DFT results

Within ωB97M-V/SMD//B3LYP-D4, Si–N bond cleavage by aqueous H$_{2}$F$_{3}$⁻ in the silicon nitride cluster model SiF$_{3}$-NHSiH$_{3}$ (associative pathway, 3 additional explicit waters, etchant concentration 1 mol/L) (remark: this method missed its lab check; ωB97M-V's Si-N barriers are far below those from measured etch rates) is found to have a gas-phase electronic contribution to ΔG‡ at 25 °C of 26.2 kJ/mol, a continuum solvation term of the activation Gibbs energy ΔG‡ at 25 °C of 28.5 kJ/mol, a ΔZPE term of the free-energy barrier ΔG‡ at 25 °C of -10.6 kJ/mol, a ΔH$_{therm}$ contribution to ΔG‡(25 °C) of 2.9 kJ/mol and an entropic component of the activation free energy (−TΔS, 25 °C) of -8.9 kJ/mol.
aqueous-phase scission of the silicon–oxygen bond in Si(OSiH$_{3}$)$_{2}$F-OSiH$_{3}$ (a molecular model for SiO$_{2}$) by the H$_{2}$PO$_{4}$⁻ ion (associative pathway, 3 additional explicit waters, etchant concentration 1 mol/L) was studied in ωB97M-V/SMD//B3LYP-D4 (remark: this method missed its lab check), where its gas-phase electronic contribution to ΔG‡ at 25 °C equals -115.3 kJ/mol, its continuum solvation term of the activation Gibbs energy ΔG‡ at 25 °C equals 95.4 kJ/mol, its ΔZPE term of the free-energy barrier ΔG‡ at 25 °C equals -0.2 kJ/mol, its ΔH$_{therm}$ contribution to ΔG‡(25 °C) equals -2.3 kJ/mol and its entropic component of the activation free energy (−TΔS, 25 °C) equals 64.9 kJ/mol.
Ge–Si bond oxidation in Ge(GeH$_{3}$)(SiH$_{3}$)(OH)-SiH$_{3}$ (SiGe model cluster) by aqueous HO$_{2}$⁻ (stepwise oxidative pathway, 1 M etchant, 3 added explicit waters) was studied in ωB97M-V/SMD//B3LYP-D4 (remark: this method missed its lab check; ωB97M-V's barriers for Ge and SiGe are far above those from measured etch rates), where its gas-phase electronic contribution to ΔG‡ at 25 °C equals 63.8 kJ/mol, its continuum solvation term of the activation Gibbs energy ΔG‡ at 25 °C equals -10.1 kJ/mol, its ΔZPE term of the free-energy barrier ΔG‡ at 25 °C equals -7.1 kJ/mol, its ΔH$_{therm}$ contribution to ΔG‡(25 °C) equals 0.8 kJ/mol and its entropic component of the activation free energy (−TΔS, 25 °C) equals -2.1 kJ/mol.
the aqueous cleavage of the Si-O bond of SiF-O at a corner of the cage Si4O6, whose other corners bear H (a cluster model of SiO2) by HF with H3O⁺ (explicit solvation by 3 extra waters, 1 molar etchant in preassociated form, associative channel) was studied in ωB97M-V/SMD//B3LYP-D4 (remark: this method missed its lab check), where its gas-phase electronic contribution to ΔG‡ at 25 °C equals 20.9 kJ/mol, its continuum solvation term of the activation Gibbs energy ΔG‡ at 25 °C equals -35.0 kJ/mol, its ΔZPE term of the free-energy barrier ΔG‡ at 25 °C equals 5.7 kJ/mol, its ΔH$_{therm}$ contribution to ΔG‡(25 °C) equals -0.1 kJ/mol and its entropic component of the activation free energy (−TΔS, 25 °C) equals 56.1 kJ/mol.
Within ωB97M-V/SMD//B3LYP-D4, aqueous acid attack by H$_{3}$O⁺ on cluster-modeled SiO$_{2}$ (Si(OH)$_{2}$F-OSiH$_{3}$) with hydrolytic Si-O bond rupture (associative pathway, 4 additional explicit waters, etchant concentration 1 mol/L) (remark: this method missed its lab check; probably too high, as the hydronium must stay beside the bond) is found to have a gas-phase electronic contribution to ΔG‡ at 25 °C of 14.1 kJ/mol, a continuum solvation term of the activation Gibbs energy ΔG‡ at 25 °C of -19.0 kJ/mol, a ΔZPE term of the free-energy barrier ΔG‡ at 25 °C of 12.6 kJ/mol, a ΔH$_{therm}$ contribution to ΔG‡(25 °C) of -8.8 kJ/mol and an entropic component of the activation free energy (−TΔS, 25 °C) of 72.4 kJ/mol.
the aqueous cleavage of the Si-N bond of Si(NH2)3-NH2 (a cluster model of silicon nitride) by water (helped by ethylenediamine) (3 further explicit waters, etchant at 1 mol/L, associative path) was studied in ωB97M-V/SMD//B3LYP-D4 (remark: this method missed its lab check; ωB97M-V's Si-N barriers are far below those from measured etch rates), where its gas-phase electronic contribution to ΔG‡ at 25 °C equals -21.2 kJ/mol, its continuum solvation term of the activation Gibbs energy ΔG‡ at 25 °C equals 11.8 kJ/mol, its ΔZPE term of the free-energy barrier ΔG‡ at 25 °C equals 11.1 kJ/mol, its ΔH$_{therm}$ contribution to ΔG‡(25 °C) equals -7.1 kJ/mol and its entropic component of the activation free energy (−TΔS, 25 °C) equals 66.2 kJ/mol.
Within ωB97M-V/SMD//B3LYP-D4, Si–N bond cleavage by F⁻ in the silicon nitride cluster model Si(NH$_{2}$)$_{2}$(OH)-NH$_{2}$ in aqueous solution (associative pathway, 3 additional explicit waters, etchant concentration 1 mol/L) (remark: this method missed its lab check; ωB97M-V's Si-N barriers are far below those from measured etch rates) is found to have a gas-phase electronic contribution to ΔG‡ at 25 °C of -69.5 kJ/mol, a continuum solvation term of the activation Gibbs energy ΔG‡ at 25 °C of 54.3 kJ/mol, a ΔZPE term of the free-energy barrier ΔG‡ at 25 °C of 16.1 kJ/mol, a ΔH$_{therm}$ contribution to ΔG‡(25 °C) of -5.6 kJ/mol and an entropic component of the activation free energy (−TΔS, 25 °C) of 64.3 kJ/mol.
Within ωB97M-V/SMD//B3LYP-D4, the H$_{3}$PO$_{4}$-promoted hydrolytic cleavage of the Si(OH)$_{2}$-NH bond (Si–N) in cyclic Si(OH)$_{2}$NH(SiH$_{2}$NH)$_{3}$ (a cluster model for silicon nitride) in water (associative pathway, 3 additional explicit waters, etchant concentration 1 mol/L) (remark: this method missed its lab check; ωB97M-V's Si-N barriers are far below those from measured etch rates) is found to have a gas-phase electronic contribution to ΔG‡ at 25 °C of 0.8 kJ/mol, a continuum solvation term of the activation Gibbs energy ΔG‡ at 25 °C of -20.2 kJ/mol, a ΔZPE term of the free-energy barrier ΔG‡ at 25 °C of 13.9 kJ/mol, a ΔH$_{therm}$ contribution to ΔG‡(25 °C) of -4.9 kJ/mol and an entropic component of the activation free energy (−TΔS, 25 °C) of 67.8 kJ/mol.
Within ωB97M-V/SMD//B3LYP-D4, the aqueous cleavage of the Hf-N bond of Hf(OH)3-NH2 (a cluster model of the oxidised surface of a nitride of Hf) by HF2⁻ (3 further explicit waters, etchant at 1 mol/L, a path on which the metal first binds the new group) (remark: this method missed its lab check; the metal has fewer neighbors than in many solids, so may react far more easily than its film; the metal may hold too few waters; ωB97M-V's barriers on metals are below measured ones) is found to have a gas-phase electronic contribution to ΔG‡ at 25 °C of 9.3 kJ/mol, a continuum solvation term of the activation Gibbs energy ΔG‡ at 25 °C of 40.7 kJ/mol, a ΔZPE term of the free-energy barrier ΔG‡ at 25 °C of 0.5 kJ/mol, a ΔH$_{therm}$ contribution to ΔG‡(25 °C) of -2.2 kJ/mol and an entropic component of the activation free energy (−TΔS, 25 °C) of 4.7 kJ/mol.
aqueous acid attack by H$_{3}$O⁺ on cluster-modeled SiO$_{2}$ (Si(OSiH$_{3}$)(OH)$_{2}$-OSiH$_{3}$) with hydrolytic Si-O bond rupture (associative pathway, 3 additional explicit waters, etchant concentration 1 mol/L) was studied in ωB97M-V/SMD//B3LYP-D4 (remark: this method missed its lab check; probably too high, as the hydronium must stay beside the bond), where its gas-phase electronic contribution to ΔG‡ at 25 °C equals -17.6 kJ/mol, its continuum solvation term of the activation Gibbs energy ΔG‡ at 25 °C equals 32.1 kJ/mol, its ΔZPE term of the free-energy barrier ΔG‡ at 25 °C equals 8.4 kJ/mol, its ΔH$_{therm}$ contribution to ΔG‡(25 °C) equals -6.1 kJ/mol and its entropic component of the activation free energy (−TΔS, 25 °C) equals 70.0 kJ/mol.
Within ωB97M-V/SMD//B3LYP-D4, the breaking of the Si-O bond in a cluster model of SiO$_{2}$, Si(OSiH$_{3}$)$_{2}$(OH)-OSiH$_{3}$, on reaction with HCl in the aqueous phase (3 extra explicit H2O, [preassociated etchant] = 1 M, direct route, no adduct) (remark: this method missed its lab check) is found to have a gas-phase electronic contribution to ΔG‡ at 25 °C of -40.2 kJ/mol, a continuum solvation term of the activation Gibbs energy ΔG‡ at 25 °C of 71.2 kJ/mol, a ΔZPE term of the free-energy barrier ΔG‡ at 25 °C of 4.6 kJ/mol, a ΔH$_{therm}$ contribution to ΔG‡(25 °C) of 4.2 kJ/mol and an entropic component of the activation free energy (−TΔS, 25 °C) of 47.3 kJ/mol.
Si–O bond cleavage in Si(OSiH$_{3}$)$_{2}$(OH)-OSiH$_{3}$ (SiO$_{2}$ cluster model) by OH⁻ and N(CH$_{3}$)$_{4}$⁺ in aqueous solution (explicit solvation by 3 extra waters, 1 molar etchant in preassociated form, associative channel) was studied in ωB97M-V/SMD//B3LYP-D4 (remark: this method missed its lab check), where its gas-phase electronic contribution to ΔG‡ at 25 °C equals 103.1 kJ/mol, its continuum solvation term of the activation Gibbs energy ΔG‡ at 25 °C equals -51.1 kJ/mol, its ΔZPE term of the free-energy barrier ΔG‡ at 25 °C equals 1.8 kJ/mol, its ΔH$_{therm}$ contribution to ΔG‡(25 °C) equals -6.5 kJ/mol and its entropic component of the activation free energy (−TΔS, 25 °C) equals 16.7 kJ/mol.